DFT results

crystal, space group, case, method, result
Pd5TiSi (113), #123, -, DFT-r2SCAN, work function 4.87 eV
zinc antimonite, #135, -, r2SCAN+rVV10, density 5.82 g/cm³; energy above competing phases -10 meV/atom; cohesive energy 4.19 eV/atom
orthorhombic barium disilicide, #62, -, "the study of doping limits (r2SCAN, against HSE06's band edges)", n-type doping limit below the conduction-band bottom -0.623 eV
TmPdGa2, Cmcm, (010) surface, DFT-r2SCAN, work function 4.45 eV
A15 IrCr3, -, -, DFT-r2SCAN, density 11.03 g/cm³; energy above competing phases 89 meV/atom; cohesive energy 4.43 eV/atom; states at Fermi level 0.94 per eV per atom
Y3AgN, Imma, "neutral N vacancy, N-rich", DFT-r2SCAN, formation energy 4.14 eV
IrRhCa2O6, #14, -, DFT-r2SCAN, formation energy -1.90 eV per atom
Ni3Cu4Zn, P4/mmm, -, DFT-r2SCAN, volume 11.2 Å³ per atom